Q: What does r2SCAN give for RbKAgP in P2₁/m, No. 11?
A: The average volume per atom is 29.7 Å3/atom.

Task: estimate the LDA result for the ZnSnAsSb (010) surface in Cc, No. 9 (8.6 Å film) (remark: doubtful: it includes the strain energy of another functional's geometry).
Answer: surface formation energy 0.69 J/m²

Task: estimate the PBEsol result for the (100) surface of LaZr2Ga2 in I4/mmm (8.5 Å film).
Answer: DOS near E_F (about ±0.2 eV) 1.437 states/eV per atom

Q: What does HSEsol+SOC give for a (11-20) surface slab of radium oxide (about 12 Å thick, with Sr for the outermost Ra)?
A: The IP is 3.12 eV.

Task: estimate the r2SCAN+D3(BJ)-ATM result for a neutral Rb interstitial in Rb2GeF6 in P63mc (36-atom cell).
Answer: calculated maximum gap around the Fermi energy 5.865 eV and calculated energy gap between occupied and unoccupied states 0.000 eV

Q: What does vdW-DF give for the PtNi₆Zn₂ (100) surface in C2/m, No. 12 (15.1 Å film)?
A: The calculated electronic band gap is 0.00 eV.

Task: estimate the r2SCAN result for Ti2AgAl3 in P3m1.
Answer: DOS near E_F (about ±0.2 eV) 0.637 states/eV per atom

Q: What does r2SCAN+SOC give for the Nb₆PtGa (100) surface in I4/mmm, No. 139 (11.9 Å film) (remark: doubtful: it includes the strain energy of another functional's geometry)?
A: The surface formation energy is 2.10 J/m².

Task: estimate the PBEsol result for Pd₂AgSn₄ in R-3m, No. 166.
Answer: heat of formation -0.35 eV/atom

Task: estimate the PBEsol+D3(BJ) result for Sn2Si3GeSe12 in P1 (remark: doubtful).
Answer: hole eff. mass (directional harmonic avg.) 0.971 m_e

Task: estimate the PBEsol result for Se_{As} (next to 4 In) in In₃AlP₃As in R3m, No. 160 (1 in 6).
Answer: energy of substitution 0.18 eV

Task: estimate the HSE06 result for the ScNb₂B₆ (10-10) surface in P6/mmm, No. 191 (4.6 Å film) (remark: doubtful: it includes the strain energy of another functional's geometry).
Answer: surface formation energy 4.09 J/m²

Q: What does r2SCAN+rVV10 give for LaNiN in P42/mmc?
A: The DOS near E_F (about ±0.4 eV) is 0.474 states/eV per atom.

Task: estimate the PBEsol result for the (10-10) surface plane of kotulskite (palladium monotelluride) (14.4 Å film).
Answer: surface formation energy 0.59 J/m²

Q: What does vdW-DF2 give for the Cs₂TlVSe₄ (100) surface in I-42m, No. 121 (12.7 Å film)?
A: The IP is 5.26 eV.

Task: estimate the PBEsol result for Mg₄AuCu in I422, No. 97.
Answer: DOS near E_F (about ±0.4 eV) 0.355 states/eV per atom